Calculated properties

GaHf2Sb3 in #115, at p = 4.5 GPa / PBEsol / softest optical mode frequency at q = 0 (negative if unstable): 83.77 cm-1
NNbO2Sr in #108, [110] axis strained by +1%, remaining dimensions unchanged / PBEsol (remark: without LO-TO splitting) / maximum zone-center phonon frequency (no LO-TO splitting): 901 cm-1
rhombohedral Al4C3, +2.25% shear, axes [1-100] and [0001] / mBEEF / E_strain: 2.143 meV/atom / shear stress σs: 2.696 GPa
Ga3NPSb in #156 / PET-MAD-S 1.6 (machine-learned potential) / heat of formation: -0.08 eV per atom